{"formula": "Pd3Nb2S8", "sg": "P-3m1, No. 164", "xc": "SCAN+rVV10", "average volume per atom [A^3/atom]": 24.0}
{"formula": "TiRuBi2O8", "sg": "Amm2, No. 38", "xc": "SevenNet-0 (machine-learned potential)", "average volume per atom [A^3/atom]": 13.6}